Task: estimate the PBE0-D3(BJ)//ωB97X-D3(BJ) result for gaseous MnCp(C2Me2)(CO)⁻ (quartet, anion of: (2-butyne)(carbonyl)(cyclopentadienyl)manganese) (remark: a ground state's spin is unsure).
Answer: electronic spin-state splitting E_doublet − E_quartet 0.33 eV